First-principles data

Calculations on Fe$_{2}$Co$_{3}$Sn [#129] with DFT (r2SCAN) yield a largest atomic moment of 3.19 μB, a magnetisation of 1.68 T, a size of the spin polarisation at Fermi level of 96 % and a lead of parallel spins over the best other order of 139 meV per magnetic atom.
With r2SCAN+U+rVV10, we obtain for VSiF7 [P1] a calculated band gap of 1.11 eV.
With r2SCAN+rVV10, we obtain for RuIr$_{2}$O$_{7}$ [#2] a magnetic moment of 0.00 μB per atom.
With DFT (r2SCAN), we obtain for VCuSi$_{2}$ [#194] a density of 5.57 g/cm³, an energy above competing phases of 343 meV/atom, a cohesive energy of 4.49 eV/atom and a states at Fermi level of 0.47 per eV per atom.